Calculated properties

We ran HSE06 ΔSCF on r²SCAN geometries on Se_Si-Ni_i in Si (charge +2, atom: Se with 1 Ni at 2.33 Å and 4 Si at 2.45 to 2.68 Å, part of the defect) (remark: such values missed their lab check, which had only other elements; one k-point can split like atoms by about 0.3 eV; less sure, as charge may have moved towards the hole) and found that its Se 3d XPS chemical shift vs. Se on the Si site (q = 0) is 1.13 eV. We ran HSE06 ΔSCF on r²SCAN geometries on P_Se in SeZn (charge -1, atom: Se with 4 Zn at 2.44 to 2.50 Å, 4.0 Å from the defect) (remark: such values missed their lab check, which had only other elements) and found that its Se 3d core-electron binding energy shift (ΔCEBE) relative to the pristine lattice is -0.41 eV.